## elementary step RuO2* → RuO* + O* on C-covered Ru(0001) with 3.9 preadsorbed C atoms per nm², slab area 1.02 × 10⁻¹⁴ cm² per cell
optB88-vdW//rev-vdW-DF2 results
remark: the same calculation in rev-vdW-DF2 missed its lab check on clean surfaces' barriers; the search may have missed a lower arrangement of the layer; any barrier to entering the layer is left out
energy of the transition state relative to the gas-phase reactant: -4.21 eV

## the reaction Rh(acac)(CO)2* → Rh(CO)2* + acac* on Rh(111) precovered with 10.2 O per nm², 1.57 nm² cell, acac: acetylacetonate
RPBE//rev-vdW-DF2 results
remark: a lower path may have been missed; any barrier to entering the layer is left out
energy of the transition state relative to the gas-phase reactant: 2.23 eV

## the reaction BH2Br* → BHBr* + H* on Mo(111)
r2SCAN+rVV10//rev-vdW-DF2 results
remark: the same calculation in rev-vdW-DF2 missed its lab check; only an estimate, as no saddle converged; a reactant or product has no intact minimum
energy of the transition state relative to the gas-phase reactant: -2.67 eV

## dissociation step SiF3N(CH3)2(a) → N(CH3)2(a) + SiF3(a) on the Si-terminated C49-TiSi2(021) slab (bulk cell with a < c < b)
RPBE//rev-vdW-DF2 results
remark: DFT didn't follow the whole path
energy of the transition state relative to the gas-phase reactant: 1.52 eV

## the reaction SiHF3* → SiF3* + H* on Ir(211)
RPBE//rev-vdW-DF2 results
remark: it probably has a faster way to split; DFT didn't follow the whole path
energy of the transition state relative to the gas-phase reactant: 1.05 eV